| compound | system | method | remark | trap depth E_c − E_t (+1/−1) [eV] |
|---|---|---|---|---|
| F on O's site in amorphous InGaZnO4 of low density (5.24 g/cm³) | at an O site originally bonded to Zn at 2.02 Å, Zn at 2.04 Å, In at 2.22 Å, In at 2.23 Å | DFT (r2SCAN) | a learned potential made the glass; not checked against measurements; one site in one model; in a larger cell the conduction band may take its electrons | -0.73 |